Computed values

Q: What does r2SCAN ΔSCF on r2SCAN+rVV10 geometries give for a surface Si atom (bonded to 3 Si, and to Cl of the adsorbate; 0.3 Å below the adsorbate-free surface's top heavy atom) beside reacted Si2Cl6 (split into Cl5Si2 (on Si) and Cl (on Si)) on clean Si(100)-p(2×2) with buckled dimers (coverage 0.85 per nm²) (remark: its lab check passed, but had no case like this; other products may be lower)?
A: The Si 2p3/2 core ionization energy (relative to the vacuum level of the surface with no adsorbate, calibrated using one experimental peak) is 105.13 eV, the silicon 2p3/2 core-electron binding energy shift (ΔCEBE) from the same level in the substrate is 0.89 eV, the Si 2p3/2 XPS shift due to initial-state effects, measured from the substrate's own peak is 0.69 eV and the relaxation contribution to the Si 2p3/2 chemical shift with respect to the substrate peak is 0.20 eV.

Q: What does HSE06 ΔSCF on r2SCAN+rVV10 geometries give for a surface Si atom (bonded to 3 O, and to Cl of the adsorbate; 0.9 Å below the adsorbate-free surface's top heavy atom) beside reacted TaCl5 (inserted into a surface Si-O bond) on dried amorphous SiO2, with strained, exposed Si and 1.4 free OH per nm² (coverage 0.69 per nm²) (remark: its lab check passed, but had no case like this; one small patch, and a learned potential made the glass; the surface is metastable, as it has a lower form; other products may be lower)?
A: The Si 2p3/2 core ionization energy (relative to the vacuum level of the surface with no adsorbate, calibrated using one experimental peak) is 109.35 eV and the silicon 2p3/2 core-electron binding energy shift (ΔCEBE) from the same level in the substrate is 0.50 eV.